Computed values

At the HSEsol level, B4Al2N5P [P3m1] shows a calculated band gap of 0.00 eV.
According to PBE, the Fe-Pt-Co compound Fe2Pt2Co3 [I4/mmm] has a calculated band gap of 0.00 eV.
According to PBE0@PBE, tetragonal GeS2 [I-42d] has a calculated band gap of 4.14 eV. Measurements on GeS2 (amorphous) find an optical gap of 3.2 eV (298 K, approximate).
At the HSE06 level, tantalum vanadium oxide (TaVO5) [P2/m] (under 20 GPa pressure) shows a calculated band gap of 1.68 eV.
According to PBE, lithium niobium oxide (LiNbO3) [C2/m] (under biaxial strain of -1.5% in the (010) plane) has a calculated band gap of 3.61 eV. In experiments on unstrained LiNbO3 (R3c), the band gap is 3.9 eV.
At the HSE06@PBE level, GaAlN2O8 [C2] (under biaxial strain of +0.8% in the (001) plane) shows a calculated band gap of 6.22 eV.
According to LDA, molybdenum nitride (MoN) [P6_3/mmc] (under biaxial strain of -1.5% in the (0001) plane) has a calculated band gap of 0.00 eV. Experimentally, unstrained MoN (phase not stated) has a band gap of 0 eV (a metal, no gap).
According to optB86b-vdW, BaSrFeBiO6 [F-43m] (under 8 GPa pressure) (remark: not the ground state) has a calculated band gap of 0.00 eV.
According to PBE0, bct C [I4/mmm] has a calculated band gap of 4.47 eV. In experiments on C (diamond, Fd-3m), the band gap is 5.6 eV.
At the PBE level, a two-dimensional (2D) nanosheet of Bi3SbS3Te3 (-1% equibiaxial in-plane strain) shows a calculated band gap of 0.84 eV.
At the r2SCAN level, ordered Ge0.125Si0.875 [Pm] ([010], [100] shear strain component = +4.5%) shows a calculated band gap of 0.42 eV.
According to rSCAN, the Nb-Sn compound Nb3Sn [Pm-3n] (with the lattice vectors of Nb3Ge) has a calculated band gap of 0.00 eV. Experimentally, unstrained Nb3Sn (A15, Pm-3n) has a band gap of 0 eV (a metal, no gap).